First-principles data

Within WC, BaCa2MgO in P4/mmm (on the lattice of BaSr2MgO) is found to have a lowest optical phonon at the zone centre (negative if imaginary) of -102.2 cm⁻¹.
CdSnZn2Te4 in I-4 (+1.5% uniaxial strain along [001]) was studied in PBEsol, where its lowest optical phonon at the zone centre (negative if imaginary) equals 24.41 cm⁻¹.
Within r2SCAN, CsRbCu<sub>2</sub>BrCl<sub>3</sub> in Cm is found to have a lowest optical phonon at the zone centre (negative if imaginary) of 32.59 cm⁻¹.
Within PBEsol, Ca<sub>2</sub>CuGa intermetallic in Fm-3m is found to have a lowest optical phonon at the zone centre (negative if imaginary) of 66.82 cm⁻¹, an electron-phonon coupling constant λ of 0.557 and an electrons' mean free path at 300 K of 4.721 nm.
Within r2SCAN, In3AlP2As2 in Amm2 (+1% uniaxial strain along [001]) is found to have a lowest optical phonon at the zone centre (negative if imaginary) of 47.39 cm⁻¹.
Within HSE06, AgGaTe2 in I-42d (+2.4% shear strain between [100] and [001]) is found to have a lowest optical phonon at the zone centre (negative if imaginary) of 33.15 cm⁻¹.
the indium aluminum antimonide InAl<sub>3</sub>Sb<sub>4</sub> in Cm was studied in r2SCAN, where its lowest optical phonon at the zone centre (negative if imaginary) equals 43.03 cm⁻¹.
the cesium mercury indium bromide CsHgInBr<sub>6</sub> in P312 (constrained to the CsHgInCl<sub>6</sub> lattice) was studied in r2SCAN, where its lowest optical phonon at the zone centre (negative if imaginary) equals 21.27 cm⁻¹, its mean electronic relative permittivity equals 3.424, its long-wavelength refractive index (mean over directions) equals 1.850 and its birefringence (extraordinary less ordinary index) equals -0.143.